Calculated properties

At the r²SCAN level, an O atom (bonded to 3 In and 1 Ga; 3.19 Å from the defect) at an O vacancy (charge 0; the missing O was bonded to 1 In, 1 Ga and 1 Zn; nearest metals Zn at 1.6 Å, Ga at 1.8 Å, In at 2.5 Å, Zn at 2.6 Å and In at 3.1 Å) in amorphous InGaZnO4 of low density (5.24 g/cm³) (remark: not checked against measurements; a learned potential made the glass; with the core hole its sign may differ) shows an initial-state chemical shift of the O 1s binding energy from its mean in the defect-free film of 0.51 eV and a ΔEB(O 1s, initial state) with respect to the same site in the defect-free cell of 0.16 eV.